Simulation summary

At the r2SCAN+rVV10 level, orthorhombic C$_6$H$_8$Cl$_2$F$_3$N$_3$ (Cmcm) shows a theoretical least direct gap of 2.86 eV.

At the hybrid DFT (HSE06) level, monoclinic C$_{12}$H$_8$FeN$_{10}$ (C2/m) shows a theoretical least direct gap of 2.94 eV and a theoretical band gap with spin-orbit coupling of 2.90 eV.

At the r2SCAN+rVV10 level, trigonal CsBiHgCl$_6$ (P312) shows a theoretical least direct gap of 3.57 eV and a theoretical band gap with spin-orbit coupling of 3.32 eV.

At the hybrid DFT (HSE06) level, rhombohedral ZnAlAsS (R3m) shows a theoretical least direct gap of 2.27 eV and a theoretical band gap with spin-orbit coupling of 2.18 eV.

At the hybrid DFT (HSE06) level, Na3Np2SbTe6 (C2/m) shows a theoretical least direct gap of 1.94 eV.

According to r2SCAN+rVV10, monoclinic Cs$_2$NaTl$_3$I$_6$ (C2/m) has a theoretical least direct gap of 3.27 eV and a theoretical band gap with spin-orbit coupling of 2.84 eV.

At the hybrid DFT (HSE06) level, C4H15N5O5S (P-1) shows a theoretical least direct gap of 5.83 eV and a theoretical band gap with spin-orbit coupling of 5.79 eV.

At the hybrid DFT (HSE06) level, tetragonal Cs$_2$SeI$_4$ (I4/mmm) shows a theoretical least direct gap of 2.47 eV, a theoretical band gap with spin-orbit coupling of 2.35 eV and a theoretical least direct gap with spin-orbit coupling of 2.39 eV.